Computed values

crystal & symmetry & functional & remark & energy of mixing from AgCu2AsS4 and AgCu2AsSe4 in the I-42m structure [meV/atom] \\
\hline
AgCu2AsSe2S2 & Fmm2 & OFR2 & doubtful: it includes the strain energy of another functional's geometry & 5.473 \\